DFT results

Formula, Symmetry, System, Theory, Remark, Result
InAl₂PAs₂, "I-4m2, No. 119", -, DFT-PBEsol, -, lowest zone-center optical phonon frequency (negative if imaginary) 62.14 cm⁻¹
Co₅IrNi₃, "P31m, No. 157", -, DFT-PBEsol, -, ΔE_mix vs. P-3m1 Ir₂Ni and P-3m1 Co₂Ni 14.41 meV per atom; isotropic Poisson ratio (VRH) 0.277; polycrystalline longitudinal sound velocity 6.027 km s⁻¹; vt (polycrystal) 3.348 km s⁻¹; Debye temperature from elastic constants 501.1 K
HfTeH₂, "I4mm, No. 107", -, LDA+SOC, doubtful: the gap is so narrow that the bands may be inverted, directionally averaged hole effective mass (harmonic mean) 0.368 m_e
Mo₃Pt, "P2/m, No. 10", -, DFT-r2SCAN, -, DOS within ~0.2 eV of EF 0.824 states/eV per atom; avg. Fermi velocity vF 3.974 10⁵ m/s
TiPtSi, "F-43m, No. 216", -, GAM, -, average volume per atom 16.8 Å³/atom
Hf₄PtRh, "P4/mmm, No. 123", -, DFT (LDA), doubtful: it includes the strain energy of another functional's geometry, formation energy from the elements -0.67 eV atom⁻¹
Mg4ZnSe5, R3m, -, PET-OMat-S (machine-learned potential), -, formation energy from the elements -1.14 eV atom⁻¹
NbW₄Mo, "C2/m, No. 12", -, TPSS, -, DOS within ~0.2 eV of EF 0.400 states/eV per atom
HfSnS2Te2, P-3m1, -, DFT (LDA), -, bulk elastic modulus 44 GPa
GaSb₄P₂As₃, "I-4m2, No. 119", -, DFT-HSE06, -, calculated band gap 0.00 eV
Y₂Ni₆B, "Fm-3m, No. 225", -, r2SCAN+rVV10, -, DOS within ~0.2 eV of EF 0.685 states/eV per atom
SrIn₂O₄, "Pnma, No. 62", "[001] axis strained by +2.4%, remaining dimensions unchanged", DFT-PBEsol, -, E_strain 5.359 meV per atom; longitudinal stress in uniaxial tension (+) or compression (−) 5.310 GPa
AlPbO3, P-31m, on the lattice of AlGeO3, DFT-HSE06, -, calculated Eg^dir 2.389 eV
W₂NbC₂Si, "Cm, No. 8", -, BEEF-vdW, -, calculated band gap 0.00 eV
KIrTe₂, "P-3m1, No. 164", -, DFT-HSE06, -, conduction-band effective mass 0.29 m_e
Na₂SrSbF, "P4/mmm, No. 123", -, DFT (LDA), -, elastic tensor component C13 16.03 GPa; elastic tensor component C33 91.63 GPa; elastic tensor component C44 24.40 GPa; isotropic Poisson ratio (VRH) 0.205; polycrystalline longitudinal sound velocity 4.475 km s⁻¹; vt (polycrystal) 2.726 km s⁻¹